Ba6Se3Te2S (C2/m) by WC → calculated energy band gap 1.68 eV